## orthorhombic ordered Sn<sub>0.5</sub>Ge<sub>0.5</sub>TiO<sub>4</sub> (Pmmm, #47)
PBEsol results
remark: doubtful: the cell and its end members may not have kept one structure
enthalpy of mixing ΔH<sub>mix</sub> from the Pmmm end members GeTiO<sub>4</sub> and SnTiO<sub>4</sub>: 14.72 meV per atom